Calculated properties

We ran DFT-r2SCAN on the (110) face of Sc₅PtAu₄ (P4/mmm, no. 123) (slab thickness = 7.1 Å) (remark: doubtful) and found that its density of states within about 0.2 eV of the Fermi level is 0.862 states/eV per atom.

We ran DFT-r2SCAN on Fr₂AgAuCl₆ (I4/mmm, no. 139) and found that its electron effective mass is 0.50 electron masses.

When HfIr₆Si₄ (P6̄m2, no. 187) is calculated with DFT-r2SCAN, the density of states within about 0.4 eV of the Fermi level is 0.365 states/eV per atom.

We ran DFT-PBEsol on the (100) surface of Rh4CoNi5 (C2/m) (19.1 Å film) and found that its density of states within about 0.2 eV of the Fermi level is 1.632 states/eV per atom, its spin polarisation near the Fermi level is -18.44 % and its largest spin moment on one atom is 1.806 μB.

We ran DFT-HSE06 on Ca substituting for Na (site 1 of 2) in Na2SrSnCl6 (R3) (1 in 8) and found that its calculated widest gap near the Fermi level is 3.906 eV, its calculated gap between filled and empty levels is 0.000 eV, its net spin moment of the cell is 1 μB and its largest spin moment on one atom is 0.118 μB.

When the (001) face of Co₅Ni₂ (C2/m, no. 12) (slab thickness = 5.4 Å) is calculated with AM05, the work function is 4.0 eV.

When the (112̄0) face of Co₂Ni₇ (P3̄1m, no. 162) (slab thickness = 4.2 Å) is calculated with DFT (LDA) (remark: doubtful: it includes the strain energy of another functional's geometry), the surface energy is 3.2 J/m².

We ran DFT-PBEsol on Eu substituting for K (Eu_K) in tetragonal perovskite KNbO₃ (25% Eu doping) and found that its calculated widest gap near the Fermi level is 1.627 eV and its calculated gap between filled and empty levels is 0.000 eV.

We ran rev-vdW-DF2 on Cu₄HfZrSe₆ (Pm, no. 6) and found that its formation energy is -0.7 eV per atom.

We ran DFT-r2SCAN on a neutral In-on-Sc antisite defect (In_Sc) (site 3 of 3) in Sc₃InAl₄N₈ (Cm, no. 8) (32-atom supercell, referenced to the pure elements) and found that its formation energy is 4.9 eV.

We ran DFT-PBEsol on Nb₂S₅ (C2/c, no. 15) and found that its volume is 20 Å³ per atom.

We ran DFT-PBEsol on In₃Al₂P₅ (C2/m, no. 12) and found that its lowest optical phonon at the zone centre (negative if imaginary) is 66.60 cm⁻¹.

We ran WC on Ti₅SiCN₃ (Imm2, no. 44) and found that its density of states within about 0.4 eV of the Fermi level is 0.422 states/eV per atom.

When the neutral Al vacancy (V_Al) (12-fold site) in CaMn₄Al₈ (Immm, no. 71) (26-atom supercell, referenced to the pure elements) is calculated with DFT-r2SCAN (remark: doubtful: the cells may be in different spin or electronic states, so their differences needn't come from the stated change), the formation energy is -0.1 eV.

When the (010) face of Hg₂Zn₃Se₃Te₂ (Cm, no. 8) (slab thickness = 6.3 Å) is calculated with DFT-HSE06, the surface energy is 0.2 J/m².

When the neutral Ge vacancy (V_Ge) (9-fold site) in Ca₅Ge₃H (I4/mcm, no. 140) (36-atom supercell, referenced to the pure elements) is calculated with DFT-HSE06 (remark: doubtful: it includes the strain energy of another functional's geometry), the formation energy is 1.0 eV.

We ran HISS on the (110) face of Hf₂NiC (Cmcm, no. 63) (slab thickness = 9.8 Å) and found that its work function is 3.3 eV.

We ran HISS+SOC on the (010) face of K₃LaF₆ (C2/m, no. 12) (slab thickness = 13.3 Å) and found that its calculated smallest direct gap is 8.070 eV.

When Cu substituting for Ag in SrAg2GaSn (I4mm) (1 in 10) is calculated with DFT-HSE06 (remark: doubtful: it includes the strain energy of another functional's geometry), the substitution energy is 0.1 eV.

When the (001) face of Ti₆CoCu₅ (C2/m, no. 12) (slab thickness = 18.9 Å) is calculated with EAM (force field), the surface energy is 1.6 J/m².

When the (100) surface of YPt2GaSi (P4/nmm) (4.1 Å film) is calculated with DFT-r2SCAN, the surface energy is 1.4 J/m².

When Zn substituting for Sn (Zn_Sn) in AuIn₃SnSb (Pmm2, no. 25) (on 1 of 4 sublattice sites) is calculated with DFT-PBEsol, the substitution energy is -0.1 eV.

When the (100) face of Au₄Ag₅In (C2/m, no. 12) (slab thickness = 21.7 Å) is calculated with r2SCAN+D3(BJ)-ATM (remark: doubtful: the k-mesh, or the interpolation on it, may be too coarse), the work function is 4.4 eV.

We ran DFT-HSE06 on O substituting for N (O_N) (site 5 of 6) in TaMo₇N₈ (Cm, no. 8) (on 1 of 16 sublattice sites) and found that its substitution energy is -1.3 eV.

When the neutral Cu vacancy (V_Cu) (site 2 of 3) in La₂Cu₄Zn₃In (P4̄m2, no. 115) (30-atom host supercell) is calculated with DFT-r2SCAN, the mean outward shift of the defect site's first shell of neighbours is -0.142 Å and the largest shift of a host atom is 0.147 Å.

When the (010) surface of Au2ZnAl2 (Pmmn) (4.3 Å film) is calculated with DFT-r2SCAN, the mean distance to the nearest neighbour is 2.545 Å, the distance between the film's outermost nuclei is 3.003 Å and the shortest distance between two atoms is 2.510 Å.

We ran BLYP on LaIr₂GaGe (P4/nmm, no. 129) and found that its density of states within about 0.4 eV of the Fermi level is 0.576 states/eV per atom.

We ran DFT-PBEsol on CsNa₂Bi (P3̄m1, no. 164) (remark: doubtful: the gap is so narrow that the bands may be crossed or inverted) and found that its calculated band gap is 0.0 eV.

When the (010) face of Mg₂Zn₂S₃Te (Cm, no. 8) (slab thickness = 8.0 Å) is calculated with HSE12, the electron affinity is 2.9 eV.

We ran DFT-PBEsol on the (110) face of RbKMnF₆ (F4̄3m, no. 216) (slab thickness = 5.9 Å) and found that its largest spin moment on one atom is 2.475 μB.

When the (101̄0) face of CaPt₂In (P6₃/mmc, no. 194) (slab thickness = 11.8 Å) is calculated with r2SCAN+SOC, the surface energy is 1.3 J/m².

When the neutral Nb vacancy (V_Nb) (site 2 of 3) in Nb₁₀Si₆C (P3̄1m, no. 162) (34-atom supercell, referenced to the pure elements) is calculated with PET-OMAD-S (machine-learned potential), the formation energy is 1.8 eV.